First-principles data

When the La₆CuSe₅ (010) surface (space group #12) (12.7 Å thick layer) is calculated with hybrid DFT (HSE06), the vacuum work function is 2.6 eV.
We ran hybrid DFT (HSE06) on Y₅ZrN₆ (space group #12) and found that its near-Fermi-level density of states (DOS, window half-width ≈ 0.4 eV) is 0.113 states/eV per atom.
We ran DFT (r2SCAN) on the Zr₃O₂ (10-11) surface (space group #167) (11.5 Å thick layer) and found that its near-Fermi-level density of states (DOS, window half-width ≈ 0.2 eV) is 0.485 states/eV per atom.
We ran r2SCAN+D4 on RaZnPF (space group #129) and found that its ΔH_f is -2.0 eV per atom.